tetragonal MgZr₂Rh (P4mm), +0.5% uniaxial strain along [110]; DFT-HSE06; volume: 19.6 Å³/atom
Ta2ZrTiN4 (P3m1); SCAN; near-Fermi-level density of states (DOS, window half-width ≈ 0.2 eV): 0.335 states/eV per atom
triclinic ordered MgAu₂Se₀.₅S₃.₅ (P1); optPBE-vdW (remark: doubtful: it includes the strain energy of another functional's geometry); formation energy referenced to the I41/a phases of MgAu₂Se₄ and MgAu₂S₄: 0.867 meV per atom
tetragonal MgAg₂GeSe₄ (I-42m), on the lattice of MgAg2SnSe4; DFT-r2SCAN; average nearest-neighbor distance: 2.515 Å; average Ge-site bond length (4 nearest neighbors): 2.412 Å